With DD-PBE0 on HSE06 geometries, we obtain for Sn on Hf's site next to interstitial Cu in monoclinic HfO2 (space group P21/c) (charge +2, spin 1/2, about C1 symmetry, nucleus: Hf with 7 O at 2.05 to 2.21 Å, 2.96 Å from the atom with the most spin) (remark: hardly checked against measurements for such a metal; the isotropic part lacks core polarization) a ¹⁷⁷Hf Fermi contact hyperfine interaction of -3.69 MHz and a ¹⁷⁷Hf anisotropic hyperfine parameter b (A∥ = a + 2b) of 0.14 MHz. Calculations on a Zn atom (bonded to 4 O; 2.42 Å from the defect) at interstitial H (charge -1; as a hydroxyl; nearest metals Zn at 2.3 Å, Zn at 2.4 Å, Ga at 2.6 Å, In at 2.6 Å and In at 3.0 Å) in amorphous In-Ga-Zn oxide (In:Ga:Zn = 1:3:2) with r²SCAN (remark: such values missed their lab check; a learned potential made the glass; metals trap two of the electrons, and in HSE06 such forms are almost never as stable as charge +1) yield a ⁶⁷Zn NMR quadrupolar coupling parameter C_Q of -33.1 MHz and an EFG asymmetry parameter η of 0.79. With r2SCAN+rVV10, we obtain for the band of the O-H stretch of hydrogen-bonded OH bonded to Si (the 2nd highest in wavenumber of 3 such; one mode per cell) at the reacting site after the step O-H* + HfCl4 → O-HfCl3* + HCl on 4H-SiC(0001) slab with one OH adsorbed on every first-layer Si atom (cell area 1.0 nm²) (remark: not checked against measurements; an idealized termination; the product may have lower forms) an infrared intensity I⊥ (per cell, field perpendicular to the surface plane) of 230 km/mol. With r²SCAN, we obtain for an O atom (bonded to 2 In and 2 Zn; 2.09 Å from the defect) at an O vacancy with one H 3.7 Å away (charge -1; as H on metal; the missing O was bonded to 2 In and 2 Zn; the metals nearest to the vacant site are Zn at 1.8 Å, In at 2.0 Å, Zn at 2.3 Å, In at 2.7 Å and In at 3.4 Å) in a-In–Ga–Zn–O with cation ratio In:Ga:Zn = 5:1:6 (remark: such values missed their lab check; a learned potential made the glass; it may ionize in a larger cell; metals trap two of the electrons, and in HSE06 such forms are almost never as stable as charge +1) a ¹⁷O NMR quadrupolar coupling parameter C_Q of 2.69 MHz and an EFG asymmetry parameter η of 0.40. With r²SCAN, we obtain for cleavage through a sheet of Ag on Cu sites in the (111) plane of Cu (space group Fm-3m) (9.04 Ag per nm² or 1 per 2 primitive cells of the plane, neutral cell, cut between atomic planes 2.06 Å apart, with Ag on the relaxed surface after cleaving) a WF (of the face with Ag) of 4.8 eV. Calculations on an O atom (bonded to 3 Ga at 1.87 to 1.91 Å) (the lower in coupling of 2 such) in amorphous Ga2O3 (a-Ga2O3) (non-defective cell, melt-quench realization 5) with LAK on r2SCAN geometries (remark: such values missed their lab check; a learned potential made the glass) yield a ¹⁷O NMR quadrupolar coupling parameter C_Q of 5.22 MHz. With DD-PBE0, we obtain for fluorine substituting for oxygen in amorphous indium zinc oxide with In:Zn = 1:5 (mean across sites, EF at CBM, reservoirs ½F2 and ½O2) (remark: a learned potential made the glass; not checked against measurements) a defect formation energy E^f[X^q] for q = +1 of -0.97 eV. Calculations on an O atom (neighbours In at 2.12 Å (which has 6 O), In at 2.15 Å (5 O), In at 2.16 Å (6 O), In at 2.22 Å (6 O)) in indium zinc oxide (amorphous, 5 In per 1 Zn) (melt-quench model no. 1, without defects, 1 eV smearing, energy calibration from the experimental ZnO peak position) with LAK with a full core hole on r2SCAN geometries (remark: such values missed their lab check; a learned potential made the glass) yield a rising-edge energy at 0.25 Mb in the O K-edge absorption spectrum of 531.65 eV, an O K-edge XAS centroid (528–548 eV) of 538.31 eV, an O K-edge XANES peak energy (peak 1 of 2) of 533.3 eV and a photon energy of O K-edge absorption peak 2 of 2 of 538.4 eV. With harmonic transition-state theory on r2SCAN+rVV10//rev-vdW-DF2, we obtain for the reaction Ta(NH3)Cp(CO)2* → Ta(NH2)Cp(CO)2* + H* on N-terminated ε-TaN(10-11) (remark: the same calculation in rev-vdW-DF2 missed its lab check on barriers) a log10 of the backward rate constant in site⁻¹ s⁻¹ at 300 °C and unit coverages of -5.8. With ωB97M-V/C-PCM//B3LYP-D4, we obtain for Si-N bond scission by aqueous HF in Si(OH)3-NHSiH3 (a model cluster for Si3N4) (associative path, 1 extra explicit water, 1 M etchant) (remark: this method missed its lab check; ωB97M-V's Si-N barriers are far below those from measured etch rates) an effective activation Gibbs energy at 25 °C (maximum rise above the lowest preceding minimum, reactants included) of 65.5 kJ mol⁻¹ and a log10 of the per-bond transition state theory rate in s⁻¹ at 25 °C in 1 M etchant of 1.3. With ωB97M-V//ωB97X-D3(BJ), we obtain for the product complex (PC) for Ta(CH3O)5 + HCOOH → Ta(CH3O)4(HCOO) + CH3OH (protolysis, gas phase) (singlet spin state) (remark: not checked against measurements) an enthalpy at 298 K with respect to the infinitely separated reactants of -113.3 kJ mol⁻¹. Calculations on the C-Hf pair (C_N–Hf_Al) in wurtzite aluminum nitride (space group P63mc, no. 186) (charge +1, spin 1/2, about C3v symmetry, nucleus: Hf with 3 N at 2.02 to 2.03 Å and 1 C at 2.09 Å, part of the defect, 2.09 Å from the atom with the most spin) with DD-PBE0 on HSE06 geometries yield a spin density integrated over the atom's Voronoi cell of 0.129 electrons. Calculations on the band of the Si-O stretch of OH bonded to Si (one mode per cell) at the reacting site after the step O-H* + RuCp2 → O-Ru(C5H5)* + CpH on α-cristobalite SiO2(101) surface with 4.9 single silanol groups per nm² (cell area 1.6 nm²) with PBEsol (remark: such values missed their lab check in r2SCAN+rVV10; the product may have lower forms) yield a harmonic frequency of 905 cm^-1. Calculations on polar orthorhombic (Pca21) HfO2 with La on 6.25% of the cation sites and compensating vacancies on 1.56% of the O sites (clamped to the polar phase's (111) plane at -1% biaxial strain, in its own lowest orientation, one quasi-random Hf30La2O63 cell) with r2SCAN+rVV10 yield a unit-cell volume per cation site of 33.44 Å3 and a mean of the two in-plane normal stresses (positive in tension) of -3.6 GPa. With TASK, we obtain for carbon substituting for oxygen together with added fluorine near the amorphous HfO2/amorphous InGaZnO4 interface (within non-crystalline InGaZnO4, 6.1 Å from interface no. 1) (remark: one site in one model; one charge is only metastable; includes a wider rearrangement of the stack; an unsure charge correction; the same calculation in HSE06 missed its lab check) a +5/+4 CTL referenced to the VBM of amorphous InGaZnO4 of 6.04 eV and a +5/+3 CTL referenced to the VBM of amorphous InGaZnO4 of 3.13 eV. With LAK on r2SCAN geometries, we obtain for a Zn atom (bonded to 4 O; 2.39 Å from the defect) at interstitial H (charge -1; as a hydroxyl; nearest metals Zn at 2.3 Å, Zn at 2.4 Å, Zn at 2.4 Å, Zn at 2.7 Å and Ga at 2.9 Å) in gallium zinc oxide (amorphous, 1 Ga per 2 Zn) (remark: such values missed their lab check; a learned potential made the glass; it may ionize in a larger cell; metals trap two of the electrons, and in HSE06 such forms are almost never as stable as charge +1; includes a lasting rearrangement of the glass) a ⁶⁷Zn NMR quadrupolar coupling parameter C_Q of -24.9 MHz.